Calculated properties

* AlH2(Me-amd) adsorbed on Al/Ir-terminated IrAl(110), Me-amd: N,N'-dimethylacetamidinate: rev-vdW-DF2 (remark: this method missed its lab check; a bond is so stretched that an adsorbate may be little more than its pieces) adsorption energy, with more negative values meaning stronger binding -3.91 eV, reaction energy to form it from solid aluminum and gaseous CH4, NH3 and H2 0.20 eV
* monoclinic HfO2 in P2_1/c, No. 14, H interstitial neighboring F at the O position, charge state -1, total spin 1/2, O site with CN = 3 (avg. O–Hf 2.08 Å), point group ≈ C1: DD-PBE0 on HSE06 geometries (remark: this charge is never the stable one) summed spin population Σρ(F) 0.01 electrons, summed spin population Σρ(H) 0.00 electrons, summed spin population Σρ(Hf) 0.63 electrons, summed spin population Σρ(O) 0.36 electrons
* B in place of one N atom in the top plane of the N-terminated ε-TaN(10-11) surface: rev-vdW-DF2 (remark: this method missed its lab check on pure metals) substitution energy (B taken from gaseous BH3 minus 3/2 H2, N returned to gaseous NH3 minus 3/2 H2) 1.76 eV, segregation energy ΔE_seg referenced to a like site 4.8 Å beneath the surface (negative values favour this site) 0.76 eV
* amorphous indium gallium oxide with an atomic In:Ga ratio of 3:1, O atom (bonded to 4 In; to 3 In without the defect; 3.73 Å from the defect) at an O vacancy holding one H (charge -1; as H on metal; the missing O was bonded to 2 In and 1 Ga; nearest metals In at 2.0 Å, In at 2.0 Å, In at 3.4 Å, In at 3.4 Å and In at 3.5 Å): LAK on r2SCAN geometries (remark: such values missed their lab check; a learned potential made the glass; metals trap two of the electrons, and in HSE06 such forms are almost never as stable as charge +1) ¹⁷O C_Q -1.24 MHz
* interstitial H at a high-Σ asymmetric grain boundary in bcc Mo (Σ75, (3 -4 0)/(2 -11 10), 52.2°), 210 sites prescreened with a machine-learned potential, this one at rank 107 from the most stable, 0.67 solute atoms per square nanometre: LAK + Landauer transport (remark: the same calculation in r2SCAN missed its lab check on pure metals' clean boundaries) segregation-induced change in GB specific resistance 0.016 fΩ m², resistance–area product (RA) 1.01 fΩ m², mean electron reflectance with the (3 -4 0) grain as the incident side 53.9 %, mean electron reflectance with the (2 -11 10) grain as the incident side 53.2 %, G/A (Landauer) 0.5278 ×10¹⁵ S/m²
* hydroxylated m-ZrO2(-111), OH_br density = 4.5 nm⁻² (br = bridging), reaction (O)2Zr(C5H5)(NMe2)* + H2O → (O)2Zr(C5H5)(OH)* + HNMe2 (co-reactant's ligand exchange; following O-H* + ZrCp(NMe2)3 → O-Zr(C5H5)(NMe2)2* + HNMe2 and then O-H* + O-Zr(C5H5)(NMe2)2* → (O)2Zr(C5H5)(NMe2)* + HNMe2; the grafted Zr is bonded to three O of the surface), A = 1.33 nm² per surface cell: transition-state theory on r2SCAN+rVV10 (remark: this method missed its lab check on barriers) log10 r (r in s⁻¹ per free site), from the gas phase at 1 Torr and 300 °C 5.0, log10 r (r in s⁻¹ per free site), from the gas phase at 1 Torr and 400 °C 4.6, log k (base 10, s⁻¹) referenced to the adsorbed state, T = 100 °C 2.3, log k (base 10, s⁻¹) referenced to the adsorbed state, T = 200 °C 4.6, log k (base 10, s⁻¹) referenced to the adsorbed state, T = 300 °C 6.2, log k (base 10, s⁻¹) referenced to the adsorbed state, T = 400 °C 7.3
* amorphous InGaZnO4, Zn atom (bonded to 4 O; to 5 O without the defect; 3.59 Å from the defect) at an O vacancy holding two H (charge +2; as one H on metal and a hydroxyl; the missing O was bonded to 3 In; nearest metals In at 2.0 Å, In at 2.1 Å, In at 2.3 Å, Zn at 3.1 Å and In at 3.2 Å): HSE06 on r2SCAN geometries (remark: such values missed their lab check; a learned potential made the glass) ⁶⁷Zn NQCC (C_Q) -24.8 MHz
* molybdenum–tellurium neutral-atom pair in isolation, zero of energy at infinitely separated atoms, lowest electronic state obtained: scalar-relativistic ωB97M-V (remark: not checked against measurements) energy relative to the separated atoms at R = 1.4 Å 52.29 eV, energy relative to the separated atoms at R = 1.5 Å 34.48 eV, energy relative to the separated atoms at R = 1.6 Å 21.69 eV, energy relative to the separated atoms at R = 1.8 Å 7.425 eV, energy relative to the separated atoms at R = 2 Å 1.289 eV, energy relative to the separated atoms at R = 2.2 Å -1.344 eV
* elementary step Al(CH3CH(CH2)CH3)3* + TiF4* → Al(CH3CH(CH2)CH3)3F* + TiF3* over Al3Ti(110) with Al termination: harmonic transition-state theory on r2SCAN+rVV10//rev-vdW-DF2 (remark: the same calculation in rev-vdW-DF2 missed its lab check on barriers; may include the slab's own magnetism; the saddle is only one stage's, and another may be higher; DFT didn't follow the whole path) log10 of the forward rate constant in s⁻¹ at 200 °C, per site at unit coverages -1.8, log10 of the forward rate constant in s⁻¹ at 300 °C, per site at unit coverages 0.8, log10 of the forward rate constant in s⁻¹ at 400 °C, per site at unit coverages 2.7, log10 of the backward rate constant in site⁻¹ s⁻¹ at 300 °C and unit coverages 2.0
* iridium–lead neutral-atom pair in isolation, lowest-energy electronic solution found, interaction potential in units of the bare nucleus–nucleus Coulomb energy: scalar-relativistic r2SCAN (remark: not checked against measurements; lacks spin-orbit coupling, which matters here) screening function χ at an internuclear separation of 2 Å 4.84e-06, screening function χ at an internuclear separation of 2.2 Å -6.87e-05, screening function χ at an internuclear separation of 2.4 Å -9.67e-05
* gas-phase reaction Sn(NiPr2)4 → SnH(NiPr2)3 + iPrN=CMe2: transition-state theory on ωB97M(2)//PBE0-D3(BJ) (remark: not checked against measurements) log10 k∞ (s⁻¹) at 200 °C -14.1, log10 k∞ (s⁻¹) at 300 °C -9.3, log10 k∞ (s⁻¹) at 400 °C -5.9
* the reaction CH3CNC* → CH3C* + CN* on Ni-terminated δ-Ni2Si(100) (axes b < a < c): rev-vdW-DF2 breaking N-C bond distance at the TS 1.93 angstrom, imaginary frequency of the transition state (magnitude, rigid slab) 386 1/cm, q_Bader(ads) at the TS -1.19 e, ΔZPE‡ (forward) -0.05 eV
* low quartz (SiO2), Te at the O position, overall spin moment 1 μB when the defect charge is +3, 2 μB when it is +2: HISS (remark: it has rearranged away from the named sites; an unsure charge correction; such values missed their lab check) lattice relaxation energy in charge state +3, starting from the relaxed structure of charge state +2 2.05 eV, Huang–Rhys factor S for relaxation in charge state +3 from the geometry of charge state +2 72, effective vibrational quantum ħΩ at charge +3 along the generalized coordinate Q between charge states +3 and +2 25 meV, lattice relaxation energy in charge state +2, starting from the relaxed structure of charge state +3 2.53 eV, Huang–Rhys factor S for relaxation in charge state +2 from the geometry of charge state +3 160, effective vibrational quantum ħΩ at charge +2 along the generalized coordinate Q between charge states +3 and +2 14 meV
* amorphous In-Ga oxide (In:Ga = 1:1), O atom (bonded to 2 In and 2 Ga; to 1 In and 2 Ga without the defect; 2.53 Å from the defect) at interstitial H (charge -1; as H on metal; nearest metals In at 1.8 Å, Ga at 2.3 Å, Ga at 2.9 Å, In at 3.0 Å and Ga at 3.2 Å): LAK on r2SCAN geometries (remark: such values missed their lab check; a learned potential made the glass; usually not the lowest form at this charge) ¹⁷O C_Q 2.39 MHz
* *CH2CO → *CH2C + *O over Rh(211): optB88-vdW//rev-vdW-DF2 (remark: the same calculation in rev-vdW-DF2 missed its lab check) activation barrier relative to the adsorbed reactant 0.58 eV, transition-state energy relative to the gas-phase reactant -1.40 eV
* C diffusion along the Σ9 (114)[1-10] symmetric tilt grain boundary in bcc W: r2SCAN meta-GGA (remark: this method missed its lab check) E(substitutional C) − E(most stable C state there) 2.58 eV, interstitial carbon energy relative to the most stable carbon state there 0.00 eV
* InP, Sb at the In position, charge 0, atom: P with 3 In at 2.57 Å and 1 Sb at 2.65 Å, 2.7 Å from the defect: r2SCAN meta-GGA net Bader charge on P in the ground state -0.81 e, defect-induced change in the Bader charge on phosphorus 0.01 e
* polar orthorhombic Hf0.5Zr0.5O2 whose cation sites are 6.25% Gd and 6.25% Sc, with 3.12% of the O sites vacant to compensate, no applied stress, Hf14Zr14Gd2Sc2O62 quasirandom supercell (one configuration), homogeneous reversal via polar-spacer layer interchange: r2SCAN meta-GGA (remark: the same calculation in r2SCAN+rVV10 missed its lab check; the polar phase is strongly distorted; real films switch at far lower fields) ideal coercive field from the steepest point of the switching energy profile, forward 6.3 MV/cm, intrinsic switching field from the maximum slope of the energy path, backward 1.7 MV/cm
* reaction Cu(cyclo[CCH2CH2CHCHCH2CH2CH])(hfac)* → Cu(hfac)* + cyclo[CCH2CH2CHCHCH2CH2CH]* on Al-terminated θ-CuAl2(001), hfac: hexafluoroacetylacetonate: harmonic transition-state theory on rev-vdW-DF2 (remark: this method missed its lab check on barriers; the saddle has no imaginary mode on a rigid slab) log10 of the backward rate constant in site⁻¹ s⁻¹ at 300 °C and unit coverages -1.7
* diffusion of the Al vacancy along the metastable form of the coincidence interface of Al-terminated θ-CuAl2(001) with Ta-terminated WC-type TaN(0001), periodic interface cell with 3:15 surface cells, 15° between the lattices, TaN strain 0.1% × -3.7%: r2SCAN meta-GGA (remark: this method missed its lab check; an idealized interface; may depend on the cell's width; the clean interface may be only metastable) migration barrier along [010] 1.09 eV, migration barrier along [-100] 1.09 eV, lowest-direction migration energy relative to bulk 0.53 eV, migration barrier in the easiest direction minus the bulk's, plus the segregation energy -0.79 eV
* GaP, O at the P position, overall spin moment 0 μB when the defect charge is +1, 1 μB when it is 0: DD-r2SCAN (remark: this level is far from its measurements) (0/+) charge transition level above the VBM 1.35 eV, (0/+) charge transition level below the CBM 1.00 eV; vs measured: GaP (F-43m): defect level above the valence band = 1.452 eV (for O, deep donor, 0/+ transition, O on P site), defect level below the conduction band = 0.897 eV (for O, deep donor)
* a 5-layer stack of InSe in AbbA CaaC AbbA CaaC AbbA stacking, sites lettered from the bottom, anions in capitals: rev-vdW-DF2 with spin-orbit coupling (remark: not checked against measurements) vacuum-aligned VBM (upper-side vacuum as zero, at 0.12 of the Γ-to-K path) -5.562 eV, share of the VBM partial charge density in layer 1 from the bottom 12 %, share of the VBM partial charge density in layer 2 from the bottom 24 %, share of the VBM partial charge density in layer 3 from the bottom 29 %, share of the VBM partial charge density in layer 4 from the bottom 24 %, share of the VBM partial charge density in layer 5 from the bottom 12 %
* amorphous In-Zn oxide (In:Zn = 1:1), In atom (bonded to 6 O at 2.17 to 2.28 Å), defect-free, quenched sample 2: LAK on r2SCAN geometries (remark: such values missed their lab check, which had only other elements; a learned potential made the glass) ¹¹⁵In C_Q -139 MHz
* Si3N4 on Si(001), N atom (bonded to 3 Si at 1.75 to 1.79 Å; 4.4 Å into the amorphous Si3N4 from the interface) in a stack: HSE06 hybrid DFT (remark: one small model of the interface) ground-state IAO charge of N -1.08 e
* gas-phase dissociation dioxane → C4H7O2 (SMILES [CH]1COCCO1) + H, parent molecule: 1,4-dioxane: r2SCAN-D4//ωB97X-D3(BJ) (remark: not checked against measurements) energy required to break the bond at T = 0 K 3.87 eV
* H2O(a) → OH(a) + H(a) on the Ru(0001) surface with a preadsorbed oxygen density of 7.9 atoms/nm², in-plane cell area 1.02 nm²: r2SCAN+rVV10//rev-vdW-DF2 (remark: not checked against measurements) reaction energy relative to isolated adsorbed species, without coadsorbate interactions 0.50 eV
* amorphous Si3N4 with 4.3 NH2 and 4.3 NH per 100 Å² of surface, (cyclopentadienyl)tris(dimethylamido)hafnium adsorbed on a full inhibitor layer of butanoic acid (bound by nPrCOOH + NH2* → C4H7O2* + NH3; 4.3 per nm²), A = 1.16 nm² per cell: optB88-vdW//r2SCAN+rVV10 (remark: not checked against measurements; one patch of a glass that a learned potential made; the slab has a lower form) molecular ΔE_ads (negative for binding) -1.17 eV
* Si(OH)F2–OSi(OH)3 + H2O (aqueous Si–O cleavage assisted by H3PO4, SiO2 cluster model), 3 additional explicit water molecules, 1 M etchant, associative mechanism: ωB97M-V/SMD//B3LYP-D4 (remark: this method missed its lab check) ΔE(IM3, adduct) relative to separated reactants -33.7 kJ mol⁻¹, electronic energy of TS4 (Si–O bond cleavage) relative to the separated reactants -23.4 kJ mol⁻¹, electronic energy of the product complex relative to the isolated reactants -46.8 kJ mol⁻¹
* AlH2* → AlH* + H* on the Al-terminated RuAl(100) surface: RPBE//rev-vdW-DF2 activation barrier relative to the adsorbed reactant 0.86 eV
* an isolated pair of neutral He and Cr atoms, lowest electronic state found, head-on collision, by centre-of-mass energy: scalar-relativistic Hartree-Fock (remark: not checked against measurements) closest-approach distance at 1 eV 1.715 angstrom, closest-approach distance at 3 eV 1.377 angstrom, closest-approach distance at 10 eV 1.078 angstrom, closest-approach distance at 30 eV 0.817 angstrom, closest-approach distance at 100 eV 0.548 angstrom, closest-approach distance at 300 eV 0.3673 angstrom
* amorphous Al2O3 with 7.2 OH per 100 Å² of surface, reaction MoF6 → MoF5* + F* at a full inhibitor layer of ethanol (bound by EtOH + OH* → C2H5O* + H2O; 5.4 per nm²), surface cell area 1.11 nm², p = 10 Pa: transition-state theory on optB88-vdW//r2SCAN+rVV10 (remark: not checked against measurements; one patch of a glass that a learned potential made; the product can fall back, so it assumes a further step that takes 1 s; the slab has a lower form; with estimated vibrations) log₁₀ of the net reaction rate per surface site (s⁻¹) at 250 °C, side reactions ignored -12.6, log₁₀ of the net reaction rate per surface site (s⁻¹) at 400 °C, side reactions ignored -12.6, log₁₀ of the net reaction rate per surface site (s⁻¹) at 550 °C, side reactions ignored -12.6
* transition state of the gas-phase reaction WF6 + cyclo[NHSiH2NHSiH2] → W(cyclo[NSiH2NHSiH2])F5 + HF, singlet path; second reactant: a molecular model of a silazane ring of two Si; surface modeled: silicon nitride: ωB97X-D3(BJ) length of the breaking W–F bond 2.36 angstrom, bond order (Mayer) of the W–F bond undergoing cleavage 0.33, length of the breaking H–N bond 1.46 angstrom, bond order (Mayer) of the H–N bond undergoing cleavage 0.23, incipient W–N bond distance 2.02 angstrom, MBO of the forming W–N bond 0.92